crystal	theory	remark	result	observed
interface between ZrAl₃ and InGaAs₂(110)	r2SCAN with HSE06 band edges	this method failed its lab check	Schottky barrier Φ_n -0.10 eV; Schottky barrier Φ_p 0.62 eV	-
AlGaAs₂(100) [zincblende (110)]/MgB₇(010) interface	r2SCAN+rVV10 with HSE06 band edges	-	E_v(film) - E_v(substrate) -0.38 eV; E_c(film) - E_c(substrate) -0.78 eV	-
tetragonal YSi₂(001) deposited on NaInS₂(101̄4)	r2SCAN+rVV10	-	minimum atom–atom distance between film and substrate 2.81 Å; interface dipole 0.39 eV	-
ZnTe(110) with a SrPd₂(110) overlayer	r2SCAN+rVV10 with HSE06 band edges	this method failed a lab check: a barrier's change between two metals on one substrate	Schottky barrier Φ_n 1.28 eV; Schottky barrier Φ_p 0.75 eV	-
RuAl(110) deposited on MgAl₂O₄(110)	r2SCAN+rVV10	this method failed a lab check: work of separation	interfacial work of separation 1.35 J/m^2	-
AlN(101̄0) deposited on CuInO₂(011̄2)	r2SCAN+rVV10	-	interfacial work of separation 1.69 J/m^2; minimum atom–atom distance between film and substrate 1.81 Å; interface dipole 0.38 eV	-
CoAl on 3C-SiC(001)	r²SCAN	-	interface energy per unit area 2.19 J/m^2	-
NiSb(0001) deposited on Cu₂CdSiSe₄(010)	r2SCAN+rVV10	-	minimum atom–atom distance between film and substrate 2.25 Å; interface dipole 0.14 eV	-
tetragonal ZrO₂(001)/Cu₂ZnGeSe₄(001) interface	r2SCAN+rVV10 with HSE06 band edges	-	E_v(film) - E_v(substrate) -4.30 eV; E_c(film) - E_c(substrate) 0.60 eV	-
1L-SnS₂/1L-WS₂	r2SCAN+rVV10 with HSE06 band edges	this method failed a lab check: barrier for holes	E_v(bottom layer) - E_v(top layer) 1.521 eV	-
GaAs(110)/Si₃Ge(112) [diamond structure (110)] interface	r2SCAN+rVV10 with HSE06 band edges	not checked against measurements	E_v(film) - E_v(substrate) -0.10 eV; E_c(film) - E_c(substrate) 0.38 eV	-
BeTe(110)/Ga₂AsP(112) [zincblende (110)] interface, lattice match 2	r2SCAN+rVV10 with dielectric-dependent hybrid r2SCAN band edges	not checked against measurements	E_v(film) - E_v(substrate) -0.13 eV; E_c(film) - E_c(substrate) 0.75 eV	-
hexagonal CdS(101̄0)/InSe(0001) [P6̄m2] interface	r2SCAN+rVV10 with HSE06 band edges	-	E_v(film) - E_v(substrate) -0.44 eV; E_c(film) - E_c(substrate) 0.65 eV	-
P-3m1 Ge2Sb2Te5(0001) on Pca21 ZrO2(100)	r2SCAN+rVV10 with HSE06 band edges	-	E_v(film) - E_v(substrate) 3.49 eV; E_c(film) - E_c(substrate) -1.68 eV	-
Sr₃Ti₂O₇(001) with a ZrH₂(101) overlayer	r2SCAN+rVV10 with HSE06 band edges	this method failed a lab check: a barrier's change between two metals on one substrate	Schottky barrier Φ_n -0.01 eV; Schottky barrier Φ_p 3.47 eV	-
interface between Sn(100) and ZnWO₄(010)	r2SCAN+rVV10 with HSE06 band edges	-	Schottky barrier Φ_n 0.61 eV	-
Cr(111) deposited on RbHoO₂(0001)	r2SCAN+rVV10	-	minimum atom–atom distance between film and substrate 3.74 Å; interface dipole 2.19 eV	-
PbS(100)/Ba₂PdF₆(100) interface	r2SCAN+rVV10 with HSE06 band edges	-	E_v(film) - E_v(substrate) 3.03 eV	-
1L-MoSe₂/1L-In2Se3-oct	r2SCAN+rVV10 with HSE06 band edges	this method failed a lab check: barrier for holes	E_v(bottom layer) - E_v(top layer) -1.115 eV	-
interface between ZrGa₂ and AlGaN₂(0001)	r²SCAN	-	interface energy per unit area 1.34 J/m^2	-
F-43m InSb(110) on P63mc CdS(11-20)	r2SCAN+rVV10	-	interfacial work of separation 0.38 J/m^2; minimum atom–atom distance between film and substrate 2.53 Å; interface dipole -0.23 eV	-
largely disordered La₃Ta–a-ZrO₂ interface	r²SCAN	a learned potential made the glass; this method failed its lab check	effective gate work function φ_m,eff 3.407 eV	-
Fm-3m YH2(111) on P63/mmc La(0001)	r2SCAN+rVV10	-	minimum atom–atom distance between film and substrate 2.45 Å; Φ(film) − Φ(substrate) -0.55 eV	-
Si–Ge0.25Si0.75 heterointerface, coherently strained to (001)-oriented Ge0.25Si0.75	HSE06 + SOC	-	E_c(second layer) - E_c(first layer) 0.202 eV; E_v(first layer) - E_v(second layer) -0.143 eV; computed bandgap of the first layer 0.961 eV; computed bandgap of the second layer 1.020 eV	the interface of Si with Si0.75Ge0.25: conduction band offset 20 meV (Si0.75Ge0.25's edge is the higher, film, SiGe compressively strained on unstrained Si, type II, heavily doped, uncertainty at least 60 meV, X-ray photoelectron spectroscopy); the interface of Si0.75Ge0.25 with Si: valence band offset 0.13 eV (Si0.75Ge0.25's edge is the higher)